{"compound": "CuAgBr₂ (copper silver bromide)", "space_group": "No. 115", "method": "hybrid DFT (HSE06)", "remark": "doubtful: the cell and its end members may not have kept one structure", "formation energy referenced to the F-43m phases of CuBr and AgBr [meV/atom]": 7.662}